{"formula": "the gas-phase dissociation HfCp(OMe)⁺ → Hf(OMe)⁺ + Cp", "xc": "ωB97M-V//ωB97X-D3(BJ)", "remark": "not checked against measurements", "energy of dissociation at 0 K [eV]": 4.45}